rVV10 predicts that MnIrO4 in P2/m (+2% biaxial strain in the (100) plane) has a V/N of 11.7 Å^3/atom.